PET-OMat-S (machine-learned potential) predicts that InScN$_2$ [P3m1, No. 156] (on the lattice of InAlN2) has a K$_0$ of 229 GPa.

DFT (PBE) predicts that CdZnS$_2$ [P3m1, No. 156] has a K$_0$ of 59 GPa.

DFT (PBE) predicts that Pd$_2$Si [Fm-3m, No. 225] has a K$_0$ of 159 GPa.

rVV10 gives WMoS2Te2 [P-6m2] a K$_0$ of 50 GPa.